Computed values

compound	system	theory	remark	E<sub>TS</sub> − E<sub>IS</sub>, with the adsorbed reactant as initial state [eV]
dissociation of adsorbed MoO<sub>2</sub>Cl<sub>2</sub> into adsorbed MoOCl<sub>2</sub> and O on the Mo-covered, Si-terminated Mo<sub>3</sub>Si(110) surface (17.7 Mo nm⁻²)	1.35 nm² cell	rev-vdW-DF2	this method missed its lab check on clean surfaces' barriers; an adsorbed state may be short-lived; it may split as it lands; the barrier may be far too high, as the path may not begin at the reactant's lowest pose	0.47